Simulation summary

CsPaTe3 (No. 194) by DFT-HSE06 → calculated band gap 0.3 eV